Calculated properties

We ran HSE06 on substitutional W on the Hf site in HZO (HfZrO4) (space group Pc) (polar orthorhombic phase, Hf and Zr in alternate (001) planes, charge +1, spin 1/2, about C1 symmetry, nucleus: Zr with 7 O at 2.03 to 2.28 Å, 3.49 Å from the atom with the most spin) (remark: hardly checked against measurements for such a metal; the isotropic part is numerically unsure by about 3 MHz; the isotropic part lacks core polarization) and found that its isotropic ⁹¹Zr HFCC is -8.34 MHz.
We ran harmonic transition-state theory on rev-vdW-DF2 on CCCH2CHC(O)O* → CCCH2CC(O)O* + H* on Ir(100) (remark: this method missed its lab check on barriers) and found that its log10(k_f/s⁻¹) at 200 °C is 9.8, its log10(k_f/s⁻¹) at 300 °C is 10.5, its log10(k_f/s⁻¹) at 400 °C is 11.1 and its log10(k_rev/s⁻¹) at 300 °C, per site at unit coverages is 6.5.
We ran r2SCAN on a N monovacancy in c-boron nitride (net spin 1 μB at charge 0 and 0 μB at charge -1) (remark: a lower electronic state was found; such values missed their lab check) and found that its Franck–Condon relaxation energy in charge state 0 after a vertical transition from charge state -1 is 1.75 eV, its Huang–Rhys factor in charge state 0, starting from the geometry of charge state -1 is 23, its effective mode energy in charge state 0, one-dimensional 0/-1 configuration coordinate is 71 meV, its Franck–Condon relaxation energy in charge state -1 after a vertical transition from charge state 0 is 1.30 eV, its Huang–Rhys factor in charge state -1, starting from the geometry of charge state 0 is 17 and its effective mode energy in charge state -1, one-dimensional 0/-1 configuration coordinate is 70 meV.
When C at an interstitial site in zinc-blende GeSi (space group F-43m) (ordered model, charge +1, 1 unpaired electron, no free-carrier scattering, 1e20 defects/cm³) is calculated with HSE06 (partly with r²SCAN force constants) + T-matrix and Boltzmann transport (remark: the same calculation in r2SCAN missed its lab check on dopants that give free carriers; leaves out scattering by the defect's spin or reorientation; from a small supercell, whose images affect the defect strongly; the real, disordered material conducts heat much less well), the κ_L (300 K, massless defect, IFC perturbation only) is 47.5 W/m·K.
When a C atom (bonded to 3 H and C; one of 3 alike) of intact adsorbed dicobalt hexacarbonyl tert-butylacetylene on bare monoclinic HfO2(-111) (coverage 0.76 per nm²) is calculated with HSE06 ΔSCF on r²SCAN+rVV10 geometries (remark: its lab check passed, but had no case like this; at best metastable, as a reacted form is lower), the C 1s core-level binding energy (CLBE, from the surface's pre-adsorption vacuum level, aligned to one measured peak) is 289.46 eV.
We ran r²SCAN on r²SCAN+rVV10 geometries on a Ga atom (bonded to 3 C, and to O of the surface) of intact adsorbed GaMe3 on hydroxylated m-ZrO2(-111) at a bridging OH coverage of 4.5 nm⁻² (coverage 0.75 per nm²) (remark: a bond of the surface opens) and found that its ground-state q_Bader(Ga) is 1.38 e, its net Bader charge of the core-ionized gallium atom, core-hole charge included is 1.67 e and its screening electrons gained by the adsorbate with the core hole (Bader count, which overstates charge transfer) is 0.17.
We ran ωB97X-D3(BJ) on the product complex of the gas-phase protolysis RhF6 + (CH3)3CNH2 → Rh((CH3)3CNH)F5 + HF (quartet) and found that its relative entropy at 298 K and 1 bar (vs. separated reactants) is -135.1 J/(mol K), its overall charge on the first reactant's atoms by Hirshfeld (stockholder) partitioning is -0.46 e and its net unpaired spin population on the atoms from the first reactant is 2.04.
When the splitting of the silicon model compound SiH(SiH3)2-SiH3 at the Si-Si bond by the F⁻ anion in water (6 further explicit waters, etchant at 1 mol/L, direct path with no adduct) is calculated with ωB97M-V/SMD//B3LYP-D4 (remark: this method missed its lab check), the ΔE_elec of the reactant complex vs. separated reactants is -34.0 kJ mol⁻¹, the electronic energy of the post-cleavage intermediate (new group on the central atom) minus the sum of the electronic energies of the isolated reactants is 49.0 kJ mol⁻¹, the electronic energy of the second transition state relative to the separated reactants (Si-O forms and 2 H transfers) is 77.8 kJ/mol and the electronic energy of the product complex relative to the isolated reactants is -63.4 kJ mol⁻¹.
We ran optB88-vdW//rev-vdW-DF2 on bond scission in adsorbed SiF2I2 yielding SiF2I* + I* on the Ni/Si termination of NiSi(010) (Miller indices for b < a < c) (remark: the same calculation in rev-vdW-DF2 missed its lab check) and found that its activation energy (E_a) relative to the adsorbed reactant state is 0.09 eV and its transition-state energy referenced to the vapor-phase reactant is -0.58 eV.
We ran DD-r²SCAN on substitutional Tc on the Ti site in tetragonal strontium titanium oxide (net spin 0 μB at charge +3 and 1 μB at charge +2) (remark: depends on the cell's size; may include a distortion of the host itself) and found that its ΔQ (+3/+2) is 1.80 amu^½ Å and its max. atomic displacement, +3/+2 is 0.10 Å.
When a Re–Se defect pair (Re_{Mo}–Se_{S}) in 2H-molybdenum(IV) sulfide (2H polytype, at the measured lattice, charge -1, atom: Se with 2 Mo at 2.52 to 2.56 Å, 1 Re at 2.54 Å and 7 S at 3.01 to 3.23 Å, part of the defect) is calculated with r2SCAN, the Se Bader charge q (ground state) is -0.38 e.
We ran HSE06 on an Y–vacancy defect pair (Y_{Al}–V_{N}) in wurtzite aluminum nitride (space group P63mc) (charge -2, spin 1/2, about Cs symmetry, nucleus: N with 4 Al at 1.86 to 1.94 Å, 4.19 Å from the atom with the most spin, mean of 2 alike) and found that its isotropic ¹⁴N hfcc is 4.92 MHz, its axial part b of the ¹⁴N hyperfine interaction (A∥ = a_iso + 2b) is 0.69 MHz, its e²Qq/h (¹⁴N) is -0.30 MHz, its η_Q is 0.25, its Voronoi spin population of the atom is 0.013 electrons and its PAW-sphere s spin population of the atom is 0.002 electrons.
We ran PBE0-D3(BJ)//ωB97X-D3(BJ) on the gas-phase oxygen transfer WCp2 + N2O → WOCp2 + N2 (remark: the same calculation in ωB97M-V missed its lab check on transition metals' reaction enthalpies; strong spin-orbit coupling is left out) and found that its ΔH of reaction at 298 K is -373.2 kJ mol⁻¹.
We ran PBEsol on the band of the Hf-N stretch of N bonded to two C and Hf (mixed with the torsion of CH3 bonded to N; one mode per cell) at the reacting site after the step N-H* + Hf(NMe2)4 → N-Hf(NMe2)3* + HNMe2 on amorphous Si3N4 slab bearing 4.3 NH2 and 4.3 NH per square nanometer of surface (1.2 nm² cell) (remark: not checked against measurements; one small patch, and a learned potential made the glass; the product may have lower forms; less sure, as it couples to atoms that were held) and found that its infrared intensity per cell for polarization perpendicular to the surface is 4.5 km/mol.
We ran r2SCAN on an O atom (bonded to 1 In, 2 Ga and 1 Zn; 2.99 Å from the defect) at an O vacancy holding two H (charge 0; as two H on metals; the missing O was bonded to 3 In and 1 Zn; nearest metals Zn at 2.3 Å, In at 2.3 Å, In at 2.4 Å, In at 2.5 Å and In at 3.0 Å) in amorphous In-Ga-Zn oxide (In:Ga:Zn = 1:3:6) (remark: such values missed their lab check; a learned potential made the glass) and found that its NQCC C_Q for ¹⁷O is -2.04 MHz and its asymmetry parameter η of the electric field gradient tensor is 0.72.
When an O vacancy near the interface of HfO2 on GaAs(110) (5.4 Å into the amorphous HfO2 from interface 1, the upper (110) face of GaAs against HfO2, at a site bonded to 3 Hf, Fermi level at the VBM of GaAs, against O2 molecules) is calculated with r2SCAN (remark: one site in one model; not converged with the cell's size; a lower structure may be missing; not checked against measurements), the formation energy for a defect charge of +2 is 5.08 eV.
We ran HSE06 on V_O near the a-La2O3/a-SiO2 interface (5.8 Å into the amorphous SiO2 from interface 2, at a site bonded to 2 Si) (remark: one site in one model; a metastable level; includes a wider rearrangement of the stack; not converged with the cell's size; an unsure charge correction; this method missed its lab check) and found that its +2/+1 CTL referenced to the VBM of amorphous La2O3 is 4.54 eV, its trap level (+2/+1) below E_C of a-La2O3 is 0.18 eV, its +2/+1 CTL referenced to the VBM of amorphous SiO2 is 6.76 eV and its trap level (+2/+1) below E_C of a-SiO2 is 0.71 eV.
We ran optB86b-vdW on r²SCAN geometries on substitutional Na on the Mo site in molybdenum phosphide (MoP) (space group P-6m2) (remark: not checked against measurements) and found that its heat of solution of sodium (references: bulk Na and bulk Mo) is 2.51 eV.
We ran RPBE ΔSCF on r²SCAN+rVV10 geometries on a C atom (in C2H5; bonded to 2 H and C, and to Pd of the surface) of the adsorbed product of the step ZnEt2 → ZnEt* + Et* on Pd(111) (clean surface) (coverage 0.95 per nm²) (remark: not checked against measurements; the product may have lower forms) and found that its C 1s core-level shift vs. C bonded to 3 H and C in gaseous DEZ (adsorbate-free surface work function added) is -2.08 eV.
We ran TASK on r²SCAN geometries on 4H-SiC (space group P6₃mc) in which Mg replaces 6.25% of the Si atoms (3.0×10²¹ cm⁻³) (periodic array of neutral dopants, site beside 4 C (quasi-cubic), at the undoped r2SCAN lattice, site symmetry 3m, no spin-orbit coupling) (remark: not checked against measurements; another form is close in energy, and other methods may prefer it) and found that its doping-induced shift ΔE of the lowest sublevel of the split CB edge for minority-spin electrons is -0.007 eV, its spectral weight of the lowest minority-spin CBM-derived level is 61 %, its energy shift on doping of the second-lowest component of the split conduction band minimum in the minority-spin channel is 0.381 eV and its spectral weight of the second-lowest CBM-derived level (minority spin) is 35 %.
When the reaction O-H* + SiHMe3 → O-SiMe3* + H2 (first ligand exchange) on low-cristobalite SiO2(101) carrying 4.9 single (Q³) SiOH groups per 100 Å² (1.63 nm² cell) is calculated with transition-state theory on HSE06-D3(BJ)//r²SCAN+rVV10 with a CCSD(T) cluster correction (remark: r2SCAN+rVV10 missed its lab check on barriers), the decadic logarithm of the rate of passage over the barrier (s⁻¹ per empty site) starting from gas at 1 Torr and 100 °C is -17.1, the decadic logarithm of the rate of passage over the barrier (s⁻¹ per empty site) starting from gas at 1 Torr and 200 °C is -13.3, the decadic logarithm of the rate of passage over the barrier (s⁻¹ per empty site) starting from gas at 1 Torr and 300 °C is -10.7, the decadic logarithm of the rate of passage over the barrier (s⁻¹ per empty site) starting from gas at 1 Torr and 400 °C is -8.9, the log10(k/s⁻¹) from the adsorbed state at 100 °C is -11.4 and the log10(k/s⁻¹) from the adsorbed state at 200 °C is -6.5.
We ran HSE06 on r²SCAN geometries on an In atom (bonded to 5 O; 3.96 Å from the defect) at interstitial H (charge +1; as a hydroxyl; nearest metals Ga at 2.5 Å, Ga at 2.5 Å, Zn at 2.9 Å, In at 3.0 Å and In at 4.0 Å) in amorphous 1:2:1 indium-gallium-zinc oxide (remark: such values missed their lab check, which had only other elements; a learned potential made the glass; includes a lasting rearrangement of the glass; the sign means little, as η is near 1) and found that its quadrupole coupling constant C_Q of ¹¹⁵In is -156 MHz.
When Bi on Al's site in Al8SbAs7 (space group F-43m) (an ordered alloy, on the 16e site with 4 As neighbours at a mean 2.48 Å) is calculated with HSE06, the no-phonon line energy for electron trapping by the defect in charge state +1 is 0.94 eV, the Franck–Condon shift for electron capture at charge +1 is 0.15 eV, the ⟨ħω⟩ (e⁻ capture, initial q = +1) is 33 meV, the lower bound on the HR factor for electron capture at charge +1 is 4.6, the classical activation energy for non-radiative electron capture by a centre of charge +1 is 1.03 eV and the E_em (radiative e⁻ capture, initial charge +1) is 0.79 eV.
We ran ωB97M-V/SMD//B3LYP-D4 on the first transition state in the aqueous oxidation of the Si-H bond of Si(OH)-H on an edge of a ten-atom cage cut from silicon and capped with H, as on a (100) face (a cluster model of silicon) by ClO⁻ (3 further explicit waters, etchant at 1 mol/L, multistep oxidation; at this point: Si-O forms) and found that its WBI of the Si–H bond to the leaving group is 0.90, its IAO net charge q(Si) of the central atom is 0.78 e, its IAO charge q(H) of the leaving atom is -0.16 e and its bond order (Wiberg) of the nascent Si–O bond is 0.32.
When the reaction Cu(PEt3)* + Cl* → Cu vacancy + CuCl(PEt3)(g) at a top Cu atom (originally bonded to 3 Cl) on CuCl (110) (1.60 nm² cell) is calculated with RPBE//r²SCAN+rVV10 (remark: not checked against measurements; the whole slab distorted, so it may not be the real surface), the etch product desorption energy is -0.10 eV.
We ran harmonic transition-state theory on r²SCAN+rVV10//rev-vdW-DF2 on the reaction (CH3)2NNH2* → N(CH3)2* + NH2* on Mo(110) precovered with 1.7 PhEt per nm² (1.75 nm² cell, PhEt: ethylbenzene) (remark: the same calculation in rev-vdW-DF2 missed its lab check on clean surfaces' barriers; the search may have missed a lower arrangement of the layer; may be too fast, as any rise to the separated fragments isn't counted) and found that its log10(k_f/s⁻¹) at 200 °C is 8.7, its log10(k_f/s⁻¹) at 300 °C is 9.6 and its log10(k_f/s⁻¹) at 400 °C is 10.2.
We ran rev-vdW-DF2 on an ordered monolayer of the carboxylic acid C5H10O2 (R-COOH → RCOO* + ½ H2, R = butyl) on unmodified rhodium (111) (4.02 molecules per nm², 1 per cell) (remark: this kind of calculation missed its lab check) and found that its adlayer thickness from the outermost atom of the uncoated surface to that of the adsorbates, disregarding hydrogen is 6.4 Å.
When the ligand transfer F* + SiCl2(CH3)2 → Cl* + SiFCl(CH3)2, which hands Cl to a top Ga atom (originally bonded to 3 F and 2 O) on fluorine-passivated β-Ga2O3(010) with 11.6 fluorine atoms per nm² (1.37 nm² cell) is calculated with RPBE//r²SCAN+rVV10 (remark: not checked against measurements; the ligand ends on another atom; the surface is metastable, as it has a lower form), the overall reaction energy, separated reactants to separated products is -0.61 eV and the energy change on desorption of the gaseous product is -0.65 eV.
We ran rev-vdW-DF2 on a single Cl adatom on monolayer 1T-HfS2 (remark: the same calculation in r2SCAN+rVV10 missed its lab check on barriers) and found that its lowest hopping diffusion barrier is 0.324 eV.
We ran r²SCAN with HSE06 band edges on substitutional Re on the Cu site in cuprite (dicopper oxide) and found that its zero-phonon line for hole capture in charge state 0 is 1.23 eV, its d_FC (hole capture, initial charge state 0) is 0.10 eV and its emission linewidth at 300 K for hole capture by the 0 charge state is 0.17 eV.
We ran r2SCAN on ruthenium substituting for scandium at the Σ3 (112)[1-10] symmetric tilt grain boundary in L1_2 Al3Sc (substituting for Sc 3.5 Å from the boundary plane, one solute atom per 1.64 nm²) (remark: not checked against measurements) and found that its energy change on moving the solute from a substitutional site in bulk Al3Sc to the segregation site is -0.43 eV.
We ran HSE06 on the C interstitial near the SiO2/4H-SiC(11-20) interface (0.7 Å into the amorphous SiO2 from interface 2, bonded to 1 C + 1 O at charge +2, bonded to 1 C + 1 O + 1 Si at charge -2) (remark: one site in one model) and found that its total spin magnetisation in charge state +2 is 0.00 Bohr magnetons, its d(C–O), shortest bond of the C atom, q = +2 is 1.135 Å and its atomic charge of C in the intrinsic atomic orbital basis, charge state +2 is 0.55 e.